Computed values

crystal & symmetry & case & functional & remark & result \\
\hline
CH$_3$C(CH$_2$)NH$_2$/β-Mo$_2$N(001) (mixed Mo/N termination) & - & - & rev-vdW-DF2 & this method missed its lab check on binding energies & harmonic free energy of adsorption at 10 Pa and 200 °C -0.83 eV; harmonic free energy of adsorption at 10 Pa and 300 °C -0.53 eV; harmonic free energy of adsorption at 10 Pa and 400 °C -0.24 eV \\
initially bare RuAl(110), after adsorbing 16.0 N per nm² & - & reaction 1/2 N2(g) → N(surface), 1.00 nm² cell & rev-vdW-DF2//r2SCAN+rVV10 & r2SCAN+rVV10 missed its lab check; a rebuilt layer, which a real surface needn't reach; r2SCAN+rVV10's magnetism here may be an artefact & coverage-averaged reaction energy, 0 → this coverage -0.45 eV; mean energy of reaction for raising the coverage from 12.0 per nm² to this value -0.34 eV \\
polar o-Hf$_{0.5}$Zr$_{0.5}$O$_2$ with 6.25% of the cations replaced by Ge & - & stress-free, one quasi-random Hf15Zr15Ge2O64 cell & r2SCAN+rVV10 & - & mean Ge charge state from Bader partitioning, positive for electron loss 2.52 e; mean Hf charge state from Bader partitioning, positive for electron loss 2.73 e; mean Zr charge state from Bader partitioning, positive for electron loss 2.69 e; mean O charge state from Bader partitioning, positive for electron loss -1.35 e \\
amorphous phase of In-Ga-Zn-O with 3:1:2 cation stoichiometry & - & In atom (bonded to 6 O at 2.12 to 2.30 Å), defect-free, quenched sample 4 & r2SCAN & such values missed their lab check, which had only other elements; a learned potential made the glass & ¹¹⁵In NQCC (C_Q) -75 MHz; asymmetry η$_Q$ of the quadrupole coupling tensor 0.66 \\
wurtzite AlN & - & H interstitial ($\mathrm{H_{i}}$), charge 0, spin 1/2, about C3v symmetry, nucleus: H with 3 Al at 1.97 Å and 3 N at 2.10 to 2.11 Å, part of the defect and with the most spin & DD-PBE0 on HSE06 geometries & this charge is never the stable one & isotropic component of the ¹H hyperfine tensor 1154 MHz; ¹H anisotropic hyperfine constant b (A∥ = a + 2b) 0.06 MHz; spin density integrated over the atom's Voronoi cell 0.540 electrons \\
polar o-phase (Pca21) Hf$_{0.5}$Zr$_{0.5}$O$_2$ (101) film with 12 layers of metal ions and vacuum on both sides & - & polar axis c, Hf and Zr in alternate planes, with 3 H2O taken up on each face and 1 × (H⁺ taken off on the positive face and H⁺ added on the negative face) per 37 Å² cell & r2SCAN on r2SCAN+rVV10 geometries & not checked against measurements; some molecules are loosely bound and turn easily; sensitive to the arrangement of H & electron potential energy in vacuum outside the positive polar surface minus that outside the negative one -0.17 eV \\
SrCu2Ga & R-3m & averaged over orientations, single crystal with fully diffuse surfaces & r2SCAN + a Boltzmann size-effect model & not checked against measurements; its bulk resistivity comes from a calculation that missed its lab check & line resistivity at 295 K (5 nm CD, aspect ratio 1) 90.7 micro-ohm cm; line resistivity at 295 K (10 nm CD, aspect ratio 1) 62.1 micro-ohm cm; line resistivity at 295 K (20 nm CD, aspect ratio 1) 47.5 micro-ohm cm; line resistivity at 295 K (50 nm CD, aspect ratio 1) 38.9 micro-ohm cm \\
wurtzite AlN with Zn on 4.17% of the cation sites and Ti on 4.17% of the cation sites & - & stress-free, one quasi-random Al44Zn2Ti2N48 cell, uniform polarization reversal through the layered hexagonal structure & LDA & the same calculation in r2SCAN+rVV10 missed its lab check; real films switch at far lower fields & forward intrinsic coercive field (maximum-slope estimate from the switching path) 25.0 MV/cm; intrinsic coercive field from max. dE/dP along the path, backward switching 24.7 MV/cm \\
polar orthorhombic (Pca21) Hf0.5Zr0.5O2 with Co on 3.12% of the cation sites and compensating vacancies on 1.56% of the O sites & - & stress-free, one quasi-random Zr16Hf15CoO63 cell, uniform polarization reversal with the polar and spacer layers swapping roles & r2SCAN & not checked against measurements & ferroelectric switching barrier 55.3 meV per formula unit; energy of the switched state relative to the initial state, with the dopant sites unchanged 18.6 meV per formula unit; spontaneous polarisation along c, taken as half the switched charge 48.5 μC/cm2 \\
perovskite (SrTiO$_3$)_8 containing 4 substitutional Ca at Sr positions & - & one quasi-random cell, (110) film at 0% biaxial strain, space group Pm, pseudocubic axes a ≤ b, single domain at 0 K and fixed strain & PBEsol & the same calculation in r2SCAN+rVV10 missed its lab check; the perovskite cell's tilts and polarity may come from its cation order; for one orientation of the dopants; the cell is polar, so this may be a frozen ferroelectric's response; omits the quantum motion that keeps real SrTiO3 non-polar & relative permittivity normal to the film between −1 and +1 MV/cm 130; change in out-of-plane polarization from 0 to 1 MV/cm, for the stiffer sign of the field 10.17 μC/cm2; out-of-plane energy storage density at 1 MV/cm (stiffer polarity) 4.17 J/cm³ \\
the aqueous conversion of [Ni(C10H12N2O8)(H2O)]²⁻ (octahedral, triplet, ligand bound by 2 amine N and 3 carboxyl O) to [Ni(C10H12N2O8)]²⁻ (octahedral, triplet, ligand bound by 2 amine N and 4 carboxyl O) & - & balanced by liquid water; ligand, in any protonation state: ethylenediaminetetraacetate & LC-ωPBE-D3(BJ)/SMD//B3LYP-D4 with no outer waters & not checked against measurements; a species may have a lower form & standard Gibbs free energy change at 25 °C -20.0 kJ/mol \\
the aqueous cleavage of the Si-O bond of SiF3-OSiH3 (a cluster model of SiO2) by water (helped by F⁻) & - & 3 further explicit waters, etchant at 1 mol/L, associative path & DLPNO-CCSD(T)/CBS//B3LYP-D4 plus ωB97M-V/SMD solvation & this method missed its lab check & Gibbs free energy of the reactant complex relative to the separated reactants at 25 °C 35.2 kJ/mol; G(first intermediate, adduct) − G(separated reactants) at 25 °C -28.9 kJ/mol; ΔG‡(TS2) with respect to the separated reactants for Si–O bond formation at 25 °C -13.6 kJ/mol; Gibbs free energy change from the separated reactants to the second intermediate, an adduct, at 25 °C -25.2 kJ/mol; relative Gibbs energy of intermediate 3 (adduct, 25 °C, separated reactants = 0) 18.0 kJ/mol; G(TS4) − G(separated reactants) for Si–F cleavage with H transfer at 25 °C 35.3 kJ/mol \\
amorphous SiO$_2$ with 4.1×10¹⁴ OH/cm² & - & reaction O-H* + Ru(EtCp)2 → O-Ru(EtCp)* + EtCpH (Ru(EtCp)2 = bis(ethylcyclopentadienyl)ruthenium) at a full inhibitor layer of CF3COOH (bound by CF3COOH + OH* → C2O2F3* + H2O; 3.4 per nm²), 1.45 nm² cell & rev-vdW-DF2//r2SCAN+rVV10 & not checked against measurements; a higher saddle may lie on the way; crowded by its periodic images; from a constrained structure, not a true saddle; one patch of a glass that a learned potential made; the slab has a lower form & activation energy from the adsorbed state 3.55 eV \\
single Hf atom on freestanding monolayer 1H-TaS$_2$ with a V_Ta defect & - & - & rev-vdW-DF2 & not checked against measurements; a trap on the path costs more to leave; leaving the opening costs more & activation energy for penetration of the sheet from the site where it lands 0.02 eV \\
bare C54-TiSi2(001) & - & inhibitor layer of trimethoxy(propyl)silane (bound by Si(nPr)(OMe)3 → SiC5H13O2* + CH3O*), 1.57 nm² cell, 0.6 molecules per nm² & r2SCAN+rVV10 & sensitive to the site; the slab has a lower form & electron work function 2.89 eV \\
Si$_{0.5}$Ge$_{0.5}$(100)-(2×1) with the dangling bond of each dimer atom saturated by one H & - & reaction aniline → NHPh* + H* (by N-H scission, opening one of the surface's Si-Ge bonds), 1.22 nm² cell & r2SCAN+rVV10 & one random arrangement of the alloy & length of the H-Ge bond created by the reaction, measured in the product 1.53 angstrom; length of the N-Si bond created by the reaction, measured in the product 1.73 angstrom \\
aqueous cleavage of the Si-H bond of Si(SiH3)(PH2)(OH)-H (a cluster model of silicon with phosphorus) by HF & - & 3 further explicit waters, etchant at 1 mol/L, associative path & ωB97M-V/SMD//B3LYP-D4 & this method missed its lab check; the change with temperature is unreliable & activation free energy at 80 °C (largest rise from the reactants or any earlier minimum) 76.5 kJ/mol; log10 of the Eyring rate constant per bond (s⁻¹) at 80 °C and 1 M etchant 1.6 \\
Lu,Nb-codoped polar orthorhombic ZrO$_2$ (Pca2₁) with 3.12% Lu and 3.12% Nb on the cation sites & - & stress-free, one quasi-random Zr30LuNbO64 cell, uniform polarization reversal with oxygen crossing the cation planes, through Pbcm & r2SCAN+rVV10 & not checked against measurements & ferroelectric switching barrier 129.1 meV per formula unit; energy of the switched state relative to the initial state, with the dopant sites unchanged 0.1 meV per formula unit; spontaneous polarisation along c, taken as half the switched charge 66.6 μC/cm2 \\
the reaction CH3C(CH)NC* → CH3CCH* + CN* on Ni/Si-terminated NiSi(111) & - & - & optB88-vdW//rev-vdW-DF2 & not checked against measurements; the surface itself rearranges & reaction energy for separately adsorbed reactants and products -0.48 eV \\
clean Ru(0001) & - & reaction Ru(cymene)(chd) → C16H21Ru* + H* (by C-H scission; Ru(cymene)(chd) = (1,3-cyclohexadiene)(p-cymene)ruthenium) at a full inhibitor layer of butanethiol (bound by BuSH → C4H9S* + ½ H2; 5.7 per nm²), less one molecule per cell,, 1.57 nm² cell & r2SCAN+rVV10 & an unconfirmed saddle & C–H distance between the reacting atoms in the transition state 1.60 angstrom; H–Ru distance between the reacting atoms in the transition state 1.71 angstrom; C–Ru distance between the reacting atoms in the transition state 2.37 angstrom \\
clean monoclinic HfO$_2$($\bar{1}$11) surface & - & surface Hf atom (bonded to 6 O and H, and to C of the adsorbate; 0.8 Å below the adsorbate-free surface's top heavy atom) beside intact adsorbed GaEt3, coverage 0.76 per nm² & HSE06 ΔSCF on r2SCAN+rVV10 geometries & its lab check passed, but had no case like this; its calibration, in a metal, may not carry over; less sure for a transition metal in a compound & BE(Hf 4f7/2) relative to E$_{vac}$ of the surface prior to adsorption (single-line experimental calibration) 21.63 eV \\
amorphous phase of InGaZnO$_4$ & - & reaction Zn-O + H2O → Zn-OH + H-O of one molecule with one Zn-O bond, at one 1.89 Å bond picked as typical, with the attacked Zn bonded to 4 O, and the leaving O to 2 Ga and 1 Zn at angles of 114° and 128° to the bond & r2SCAN on r2SCAN+rVV10 geometries & not checked against measurements; a learned potential made the glass; other bonds change too; the search is unsure in glasses with a metal & initial-state energy (molecule next to the bond) referenced to the free gas and the bare glass 0.11 eV \\
aqueous cleavage of the Si-N bond of Si(OH)3-NHSiH3 (a cluster model of silicon nitride) by water (helped by NH4⁺) & - & 3 further explicit waters, etchant at 1 mol/L, associative path & ωB97M-V/C-PCM//B3LYP-D4 & this method missed its lab check & product-complex free energy at 25 °C, referenced to the free reactants -9.2 kJ/mol \\
the reaction CH2CCCHCHC* + O* → CHCCCHCHC* + OH* on Ir(211) & - & - & harmonic transition-state theory on optB88-vdW//rev-vdW-DF2 & the same calculation in rev-vdW-DF2 missed its lab check on barriers & log10 of the site-normalized forward rate constant in s⁻¹ at unit coverages, 200 °C -4.4; log10 of the site-normalized forward rate constant in s⁻¹ at unit coverages, 300 °C -1.2; log10 of the site-normalized forward rate constant in s⁻¹ at unit coverages, 400 °C 1.0; log₁₀(k_−1/s⁻¹), reverse step, per site with θ = 1 for each reacting adsorbate, T = 300 °C -2.3 \\